{"compound": "huangite Al6CaH12O28S4", "method": "HSE", "calculated band-gap energy [eV]": 7.95}
{"compound": "Na2FeU2(C2O4)6·4H2O", "space_group": "P-1", "method": "HSE", "calculated band-gap energy [eV]": 2.18}
{"compound": "triclinic B3CuLi3O7", "space_group": "#2", "method": "HSE", "calculated band-gap energy [eV]": 4.52}
{"compound": "InO3Rh perovskite", "method": "r²SCAN", "calculated band-gap energy [eV]": 0.92}
{"compound": "tetragonal PtZr4", "space_group": "#139", "method": "r²SCAN", "calculated band-gap energy [eV]": 0.00}
{"compound": "triclinic F6InTl2V", "space_group": "#2", "method": "HSE", "calculated band-gap energy [eV]": 3.31}
{"compound": "monoclinic Ba6O2Sn", "space_group": "#12", "method": "r²SCAN+rVV10", "calculated band-gap energy [eV]": 0.00}
{"compound": "trigonal AsBaNbO6", "space_group": "#149", "method": "r²SCAN", "calculated band-gap energy [eV]": 2.63}